First-principles data

According to mBEEF, Sb_Te in 1T-silicon ditelluride (1 in 36) (remark: doubtful) has a D(E) averaged from about 0.4 eV below to about 0.4 eV above EF of 0.343 states/eV per atom.
According to PBEsol, As_O in monteponite (cadmium monoxide) (6.25% As) has a D(E) averaged from about 0.4 eV below to about 0.4 eV above EF of 0.234 states/eV per atom.
According to vdW-DF, Sr9CaSi6 (space group C2/m) has a D(E) averaged from about 0.4 eV below to about 0.4 eV above EF of 0.535 states/eV per atom.
According to r²SCAN+SOC, CaLaN4 (space group C2) has a D(E) averaged from about 0.4 eV below to about 0.4 eV above EF of 0.454 states/eV per atom.
According to SCAN+rVV10, CaTi2O4 (space group Cmcm) has a D(E) averaged from about 0.4 eV below to about 0.4 eV above EF of 0.408 states/eV per atom.
According to HSE06, AgSbH4F2 (space group I4/mmm) has a D(E) averaged from about 0.4 eV below to about 0.4 eV above EF of 0.063 states/eV per atom.
According to PBEsol, neutral Fe_Mn in MnFeGa2 (space group P4/mmm) (32-atom cell) has a D(E) averaged from about 0.4 eV below to about 0.4 eV above EF of 0.762 states/eV per atom, a spin polarisation of the electronic states near the Fermi level of -54.98 %, a net spin magnetisation per cell of 33.1 Bohr magnetons and a largest single-site spin moment (m_max) of 2.498 Bohr magnetons.
At the LDA level, a neutral Tl vacancy in CaTl3 (space group Pm-3m) (32-atom cell) (remark: doubtful) shows a D(E) averaged from about 0.4 eV below to about 0.4 eV above EF of 0.613 states/eV per atom.
According to HSE06, neutral Pd_Al in BaPd2Al (space group R-3m) (52-atom cell) has a D(E) averaged from about 0.4 eV below to about 0.4 eV above EF of 0.385 states/eV per atom.
At the HSE06 level, a neutral H interstitial in HfTa4Nb2C7 (space group P-1) (28-atom cell) shows a D(E) averaged from about 0.4 eV below to about 0.4 eV above EF of 0.223 states/eV per atom.
At the MS-B86bl level, neutral Ti_Ga in TiRhPdGa (space group I-4m2) (32-atom cell) (remark: doubtful: the average over energy may be far from the value at the Fermi level itself, and can even change the other way) shows a D(E) averaged from about 0.4 eV below to about 0.4 eV above EF of 0.495 states/eV per atom.
According to HSE06, neutral Pt_Al in PtCu3Al (space group R3m) (35-atom cell) has a D(E) averaged from about 0.4 eV below to about 0.4 eV above EF of 0.274 states/eV per atom.
At the HSE06 level, Cu_Mg (11-fold site) in Mg9Si5 (space group P6_3/m) (1 in 18) shows a D(E) averaged from about 0.4 eV below to about 0.4 eV above EF of 0.159 states/eV per atom.
At the optB88-vdW level, In3Ga3AsSb5 (space group Cm) shows a D(E) averaged from about 0.4 eV below to about 0.4 eV above EF of 0.084 states/eV per atom.
According to LDA, Ti5V2C3 (space group R-3m) has a D(E) averaged from about 0.4 eV below to about 0.4 eV above EF of 0.874 states/eV per atom.
According to PBEsol, Ti4Rh5Cu (space group P4/mmm) has a D(E) averaged from about 0.4 eV below to about 0.4 eV above EF of 0.861 states/eV per atom.
According to r²SCAN, Ta11Mo5 (space group Pm) has a D(E) averaged from about 0.4 eV below to about 0.4 eV above EF of 0.982 states/eV per atom.
According to r²SCAN, neutral V_Cu (site 2 of 4) in Pt5Cu4 (space group P1) (36-atom cell) has a D(E) averaged from about 0.4 eV below to about 0.4 eV above EF of 0.791 states/eV per atom.
According to r²SCAN+SOC, Ti2Ir3Pt3 (space group Pmmm) has a D(E) averaged from about 0.4 eV below to about 0.4 eV above EF of 0.460 states/eV per atom.
At the HSE06 level, BaNb7O9 (space group P4/mmm) shows a D(E) averaged from about 0.4 eV below to about 0.4 eV above EF of 0.166 states/eV per atom.
At the PBEsol level, Pd5Sn7 (space group I4mm) shows a D(E) averaged from about 0.4 eV below to about 0.4 eV above EF of 0.384 states/eV per atom.
At the r²SCAN+SOC level, TaMo2C2 (space group C2/m) shows a D(E) averaged from about 0.4 eV below to about 0.4 eV above EF of 0.478 states/eV per atom.
According to PBEsol, neutral V_Sc (next to 12 Sc) in YSc4 (space group I4/mmm) (25-atom cell) has a D(E) averaged from about 0.4 eV below to about 0.4 eV above EF of 1.780 states/eV per atom.
At the PBEsol level, Ni_Ge in A15 triniobium germanide (1 in 8) shows a D(E) averaged from about 0.4 eV below to about 0.4 eV above EF of 1.086 states/eV per atom.
According to r²SCAN, AlIn (space group Pmma) has a D(E) averaged from about 0.4 eV below to about 0.4 eV above EF of 0.421 states/eV per atom and a mixing energy relative to Al and In in the P63/mmc structure of 195.6 meV atom⁻¹.
At the PBEsol level, neutral V_Al (site 1 of 2) in Ti5AgAl4 (space group P4/mmm) (40-atom cell) shows a D(E) averaged from about 0.4 eV below to about 0.4 eV above EF of 0.956 states/eV per atom.
At the r²SCAN+SOC level, a neutral C interstitial in TaW2MoSi8 (space group C2/m) (36-atom cell) shows a D(E) averaged from about 0.4 eV below to about 0.4 eV above EF of 0.205 states/eV per atom.
According to AM05, neutral V_Ti in ZrTi2Fe3 (space group P4/mmm) (54-atom cell) (remark: doubtful) has a D(E) averaged from about 0.4 eV below to about 0.4 eV above EF of 0.633 states/eV per atom.
According to r²SCAN+D4, Ba2AgZn3In4 (space group P-4m2) has a D(E) averaged from about 0.4 eV below to about 0.4 eV above EF of 0.496 states/eV per atom.
According to r²SCAN, neutral C_i in Ag5Al7 (space group Pm) (24-atom cell) has a D(E) averaged from about 0.4 eV below to about 0.4 eV above EF of 0.276 states/eV per atom.
According to r²SCAN+rVV10, Sc4Ni4GaSi3 (space group P2/m) has a D(E) averaged from about 0.4 eV below to about 0.4 eV above EF of 0.639 states/eV per atom.
According to HSE06, BaPb3Cu4Te8 (space group I4mm) has a D(E) averaged from about 0.4 eV below to about 0.4 eV above EF of 0.151 states/eV per atom.